{"compound": "InMn2KCl8", "space_group": "#12", "method": "r2SCAN+U+rVV10", "valence-band separation Ev1 − Ev2 within the VBM spin channel [eV]": 0.00}
{"compound": "YbO2H2Cl", "space_group": "#62", "method": "r2SCAN+rVV10", "average partial charge on ytterbium by Bader partitioning [e]": 2.21, "average partial charge on oxygen by Bader partitioning [e]": -1.32, "average partial charge on hydrogen by Bader partitioning [e]": 0.59, "average partial charge on chlorine by Bader partitioning [e]": -0.77}
{"compound": "AgCuSr2As2", "space_group": "#187", "method": "r²SCAN", "electron effective mass m* [m0]": 0.06}
{"compound": "AuZn3Ga", "space_group": "P21", "method": "r²SCAN", "L* value": 89, "CIELAB a*": 0.00, "yellowness (b*)": -1, "colour coordinate C* (CIELAB)": 1}